First-principles data

La2Pd3Ag6 (P-62m, #189)
functional: r²SCAN
width of hyperbolic range: 0.00 eV
mean interband ε2 from 800 to 2500 nm: 39

LiRaPo2 (P4/nmm, #129)
functional: r²SCAN+rVV10
width of hyperbolic range: 1.59 eV
mean interband ε2 from 800 to 2500 nm: 0.46

Ca8PtAg2 (C2/m, #12)
functional: r²SCAN
width of hyperbolic range: 0.00 eV
mean interband ε2 from 800 to 2500 nm: 28

CaNi2Sb2 (P4/nmm, #129)
functional: r²SCAN
width of hyperbolic range: 0.00 eV
mean interband ε2 from 800 to 2500 nm: 28

SrAuGa3 (Cmcm, #63)
functional: r²SCAN
width of hyperbolic range: 0.00 eV
mean interband ε2 from 800 to 2500 nm: 35

NiSn2Te2F2 (P-4m2, #115)
functional: r²SCAN
width of hyperbolic range: 0.98 eV
mean interband ε2 from 800 to 2500 nm: 4.5

U2PtAl3 (P63/mmc)
functional: r²SCAN
width of hyperbolic range: 0.00 eV
mean interband ε2 from 800 to 2500 nm: 46

Sr2MgPd4Ga3 (P-4m2, #115)
functional: r²SCAN
width of hyperbolic range: 0.00 eV
mean interband ε2 from 800 to 2500 nm: 37